Calculated properties

When Ca<sub>3</sub>Mg<sub>7</sub>Ag<sub>2</sub> intermetallic in R-3m, #166 is calculated with r2SCAN, the density of states at the Fermi level is 0.55 per eV per atom.

When Mn5Ge3Br16 in Cm is calculated with r2SCAN+U+rVV10, the Br 4p-band center vs. VBM (occupied states) is -2.51 eV.